Calculated properties

compound  symmetry  case  theory  remark  energy per atom referenced to the Pmm2 atomic arrangement [meV atom⁻¹]
Ga2Al2AsSb3  Pmm2  Pm ordering  HSE06 hybrid DFT  -  1.162
InAl3As4  Pc  -  GGA-PBEsol  -  0.806
Hf2CN  P4/mmm  -  DFT-LDA  doubtful: it includes the strain energy of another functional's geometry  -2.000
Zn3HgSe4  Fmm2  Amm2 order  HSE06 hybrid DFT  -  -2.649
GaInPAs  P222_1  -  HSE06 hybrid DFT  -  -0.080
TaCoIrAl5  P1  -  HSE06 hybrid DFT  doubtful: it includes the strain energy of another functional's geometry  23.26
BeZnSeTe  Ima2  -  r2SCAN+D3(BJ)  -  2.749
Mg2CdSnSe4  Pmmm  -  HSE06 hybrid DFT  doubtful: it includes the strain energy of another functional's geometry  11.77
MgZnHg2SeTe3  Amm2  -  HSE06 hybrid DFT  -  1.017
IrCoNi2Al4  Fmmm  -  DFT-LDA  doubtful: it includes the strain energy of another functional's geometry  2.125
CdHgSSe  P222_1  -  GGA-PBEsol  -  -0.003
Al2In2NPAs2  Amm2  -  PET-OMAD-S (machine-learned potential)  -  -8.994
Cu4In3Bi  Cm  -  HSE12  doubtful: it includes the strain energy of another functional's geometry  -9.624
MoSi3C4  Pmm2  Pm order  vdW-DF2  doubtful: it includes the strain energy of another functional's geometry  -0.018
In2GaBP4  Amm2  -  PET-OMat-S+D3(BJ) (machine-learned potential)  -  -19.38
SiSSe  Pm  -  MACE-MPA-0+D3(BJ) (machine-learned potential)  -  -5.395
CaSnCd2O4  P1  -  DFT-LDA  doubtful: it includes the strain energy of another functional's geometry  -13.41
Ag5Cu2Au  Pm  -  EAM (force field)  doubtful: it relaxed to a cell whose proportions differ from the given one's by over 8%  6.636
Mo3VS8  Cmcm  -  GGA-PBEsol  doubtful: it includes the strain energy of another functional's geometry  2.311
In4N2PAs  Aem2  -  GGA-PBEsol  -  -75.56
MnFe3B4  Cm  -  MACE-MPA-0 (machine-learned potential)  -  -1.900
AgAu4PdSn2  Pm  Pm-ordered, unlike-pair fraction 56%  SevenNet-l3i5 (machine-learned potential)  -  4.401
Mg2HgZnSeTe3  Amm2  -  DFT-LDA  doubtful: it includes the strain energy of another functional's geometry  -23.63
Zn6SSe2Te3  Aem2  -  MS1  doubtful: it includes the strain energy of another functional's geometry  -0.484